Crystal	Symmetry	Method	Result
BaLaAl2O6	P4/mmm	r2SCAN	volume 11.4 Å³/atom
Th-Co-In compound ThCoIn5	P4/mmm	r2SCAN	bulk modulus 75 GPa
Ba3In2MoO9	P-3m1	r2SCAN	electronic permittivity 4.76; lowest optical vibration at Γ 25 cm⁻¹; highest vibration at Γ, with the longitudinal shift 789 cm⁻¹
PbZnBO3Br	P3	r2SCAN	volume 19.7 Å³/atom
layered perovskite Ta2SrK2O7	-	a calculation of effective masses (r2SCAN on HSE06's structure, without spin-orbit coupling)	hole mass in the heaviest direction 43.86 mₑ; holes' distance to the next band at their edge 0.04 eV; electrons' least distance to the next band, among the states near their edge 0.10 eV; holes' least distance to the next band, among the states near their edge 0.00 eV
Li2SnO2	P21/m	r2SCAN, averaged at 300 K	mean hole mass 1.53 mₑ
Tl4Ta2S11 (thallium tantalum sulfide)	P-1	HSE06	calculated band gap 2.13 eV
Na2AgP (sodium silver phosphide)	Cmcm	r2SCAN	formation energy -0.43 eV/atom